DFT results

When CrB-type YSi [Cmcm] ((111) top surface, current in that plane and perpendicular to [1-10], single crystal with fully diffuse surfaces) is calculated with r2SCAN + a Boltzmann size-effect model (remark: not checked against measurements; its bulk resistivity comes from a calculation that missed its lab check), the ρ(295 K) of a square wire, w = h = 5 nm is 111 uOhm cm, the ρ(295 K) of a square wire, w = h = 10 nm is 75.9 uOhm cm and the ρ(295 K) of a square wire, w = h = 20 nm is 57.9 uOhm cm.
We ran r2SCAN + a Boltzmann size-effect model on C49 HfSi2 [Cmcm] ((010) top surface, current in that plane and perpendicular to [001], single crystal with fully diffuse surfaces) (remark: not checked against measurements; its bulk resistivity comes from a calculation that missed its lab check) and found that its ρ(295 K) of a square wire, w = h = 5 nm is 53.4 uOhm cm, its ρ(295 K) of a square wire, w = h = 10 nm is 33.7 uOhm cm and its ρ(295 K) of a square wire, w = h = 20 nm is 23.5 uOhm cm.
We ran r2SCAN + a Boltzmann size-effect model on L10 PtZn [P4/mmm] ((110) top surface, current along [001], single crystal with fully diffuse surfaces) (remark: not checked against measurements; its bulk resistivity comes from a calculation that missed its lab check) and found that its ρ(295 K) of a square wire, w = h = 5 nm is 18.0 uOhm cm, its ρ(295 K) of a square wire, w = h = 10 nm is 10.3 uOhm cm and its ρ(295 K) of a square wire, w = h = 20 nm is 6.35 uOhm cm.
We ran r2SCAN + a Boltzmann size-effect model on RhSi [Pnma] (averaged over orientations, single crystal with fully diffuse surfaces) (remark: not checked against measurements; its bulk resistivity comes from a calculation that missed its lab check) and found that its ρ(295 K) of a square wire, w = h = 5 nm is 241 uOhm cm, its ρ(295 K) of a square wire, w = h = 10 nm is 175 uOhm cm, its ρ(295 K) of a square wire, w = h = 20 nm is 142 uOhm cm and its ρ(295 K) of a square wire, w = h = 50 nm is 124 uOhm cm.
When Pd<sub>2</sub>LaSi<sub>2</sub> [I4/mmm] ((001) single crystal, transport along [100], fully diffuse surface scattering (p = 0)) is calculated with r2SCAN + a Boltzmann size-effect model (remark: not checked against measurements; its bulk resistivity comes from a calculation that missed its lab check), the ρ(295 K) of a square wire, w = h = 5 nm is 59.4 uOhm cm, the ρ(295 K) of a square wire, w = h = 10 nm is 42.1 uOhm cm and the ρ(295 K) of a square wire, w = h = 20 nm is 33.3 uOhm cm.
When Heusler AlHfCu<sub>2</sub> [Fm-3m] ((111) single crystal, transport along [10-1], fully diffuse surface scattering (p = 0)) is calculated with r2SCAN + a Boltzmann size-effect model (remark: not checked against measurements; its bulk resistivity comes from a calculation that missed its lab check), the ρ(295 K) of a square wire, w = h = 5 nm is 39.7 uOhm cm, the ρ(295 K) of a square wire, w = h = 10 nm is 25.6 uOhm cm and the ρ(295 K) of a square wire, w = h = 20 nm is 18.8 uOhm cm.
We ran r2SCAN + a Boltzmann size-effect model on lead (Pb) [Fm-3m] (single-crystalline, (111) top surface, in-plane current with I ⟂ [10-1], specularity parameter p = 0 at all surfaces) (remark: not checked against measurements; the phonons aren't converged; the lattice has imaginary phonons at 295 K in one or more functionals) and found that its ρ(295 K) of a square wire, w = h = 5 nm is 32.9 uOhm cm, its ρ(295 K) of a square wire, w = h = 10 nm is 25.1 uOhm cm and its ρ(295 K) of a square wire, w = h = 20 nm is 21.3 uOhm cm.
We ran r2SCAN + a Boltzmann size-effect model on L12 Rh<sub>3</sub>V (single-crystalline, (001) top surface, in-plane current with I ⟂ [100], specularity parameter p = 0 at all surfaces) (remark: not checked against measurements; its bulk resistivity comes from a calculation that missed its lab check) and found that its ρ(295 K) of a square wire, w = h = 5 nm is 31.1 uOhm cm, its ρ(295 K) of a square wire, w = h = 10 nm is 20.5 uOhm cm and its ρ(295 K) of a square wire, w = h = 20 nm is 15.2 uOhm cm.